(100)-oriented Mo₂WTa₂ surface in C2/m, #12, 13.0 Å film
functional: AM05
work function: 3.55 eV